First-principles data

| formula | symmetry | case | functional | remark | energy of substitution [eV] |
|---|---|---|---|---|---|
| rhombohedral lithium metaniobate | R3c | Se substitutional on Li (Se_Li), 1 in 8 | GGA-PBEsol | - | 6.66 |
| Zr2TaSe6 | P-1 | As substitutional on Se (As_Se) (next to 2 Ta and 1 Zr), 1 in 24 | PET-OMat-S (machine-learned potential) | doubtful: it includes the strain energy of another functional's geometry | 1.20 |
| Zr5ZnSb3 | P6_3/mcm | Cd substitutional on Zn (Cd_Zn), 1 in 4 | HSE06 hybrid DFT | doubtful: it includes the strain energy of another functional's geometry | 0.95 |
| lithium titanium pyrophosphate | P2_1 | Si substitutional on P (Si_P) (site 2 of 2), 1 in 8 | mBEEF | doubtful: it includes the strain energy of another functional's geometry | -1.70 |
| BaSrCu | P1 | Zn substitutional on Cu (Zn_Cu) (site 2 of 2), 1 in 12 | GGA-PBEsol | - | -0.20 |
| YZrAs | P4/nmm | Bi substitutional on As (Bi_As), 1 in 8 | DFT-LDA | doubtful: it includes the strain energy of another functional's geometry | 1.48 |
| rutile iridium(IV) oxide | - | Cd substitutional on Ir (Cd_Ir), 1 in 8 | r2SCAN meta-GGA | - | 0.95 |
| KMnCl3 | I4/mcm | O substituting for Cl (2-fold site), 1 in 24 | GGA-PBEsol | - | 0.34 |
| scandium orthovanadate | C2/c | Bi substitutional on vanadium (Bi_V), 1 in 4 | r2SCAN meta-GGA | doubtful: two programs disagree under PBEsol | 6.67 |
| V6W5Mo | C2/m | Ta substitutional on W (Ta_W) (site 2 of 3), 1 in 10 | GGA-PBEsol | - | 0.28 |
| Y6ScInN8 | P2/m | P substituting for N (site 3 of 4), 1 in 16 | DFT-LDA | doubtful: it includes the strain energy of another functional's geometry | 2.46 |
| CsKNa2Te2 | C2/m | Pb substitutional on Na (Pb_Na), 1 in 8 | HSE06 hybrid DFT | doubtful: it includes the strain energy of another functional's geometry | 2.04 |